| formula | symmetry | case | method | remark | net magnetization [μB per atom] |
|---|---|---|---|---|---|
| orthorhombic V$_{2}$CdO$_{4}$ | Cmcm | - | DFT-HSE06 | not the ground state; doubtful: it relaxed to a cell whose proportions differ from the given one's by over 8% | 0.6 |
| tetragonal Mn$_{3}$N$_{2}$ (trimanganese dinitride) | I4/mmm | +1.5% uniaxial strain along [001] | DFT-PBEsol | not the ground state | 1.3 |
| tetragonal MoFeSe$_{4}$Cl | P4/nmm | - | sX-LDA | - | 0.0 |
| tetragonal Ni$_{3}$Pd$_{4}$Mo | I4/mmm | at 6 GPa | DFT-PBEsol | - | 0.1 |
| trigonal Bi$_{2}$PrCd$_{3}$ | P$\bar{3}$m1 | - | TASK | - | 0.5 |
| tetragonal NiSr$_{3}$N$_{2}$O | P4/mmm | - | DFT-PBEsol | not the ground state | 0.3 |
| tetragonal Pt$_{6}$FeCr | P4/mmm | +0.8% biaxial strain in the (110) plane | DFT-PBEsol | - | 0.9 |
| orthorhombic MnB$_{4}$ (manganese tetraboride) | Immm | +1.5% biaxial strain in the (001) plane, other dimensions held | OFR2 | - | 0.1 |